Calculated properties

According to ωB97M-V/SMD//B3LYP-D4, the second saddle point on the path by which F⁻ cleaves the Si–O bond of the SiO2 model compound Si(OH)3-OSiH3 in water (4 further explicit waters, etchant at 1 mol/L, associative path; at this point: Si-O breaks) has a Si(central)–O(leaving) Wiberg index of 0.20, an IAO net charge q(Si) of the central atom of 1.95 e and a leaving O atom charge (IAO) of -1.05 e.

At the ωB97M-V//ωB97X-D3(BJ) level, gaseous Mo(allyl)3 (name: tris(allyl)molybdenum) shows an E(anion//anion) − E(anion//neutral) of -0.22 eV.

At the rev-vdW-DF2 level, solid Ga(dmap)2(Me) (crystalline molecular solid, P-1 symmetry, primitive-cell Z = 2) (remark: this method missed its lab check on differences between like compounds; this functional's sublimation energies depend on the pseudopotentials) shows an E_sub (no ZPE or thermal corrections) of 108.3 kJ mol⁻¹, an enthalpy of sublimation at 298 K of 103.4 kJ mol⁻¹, a crystal dissociation energy into unrelaxed monomers of 110.0 kJ mol⁻¹ and a single-molecule energy change on optimisation in vacuo from the solid-state geometry of -1.7 kJ mol⁻¹.

According to transition-state theory on rev-vdW-DF2//r2SCAN+rVV10, methoxo(methyl)bis(methylcyclopentadienyl)hafnium adsorbed on amorphous MoO3 with 4.1 OH per nm² (a model of molybdenum's native oxide) (1.46 nm² cell) (remark: not checked against measurements; a lower, reacted state exists; an electron probably moves on adsorption; one patch of a glass that a learned potential made) has a kB T² d ln k_des/dT for molecular desorption at 250 °C of 0.85 eV, a log10(k_des/s⁻¹) for molecular desorption at 150 °C of 9.0, a log10(k_des/s⁻¹) for molecular desorption at 250 °C of 10.9, a log10(k_des/s⁻¹) for molecular desorption at 350 °C of 12.2 and a log10(k_des/s⁻¹) for molecular desorption at 450 °C of 13.2.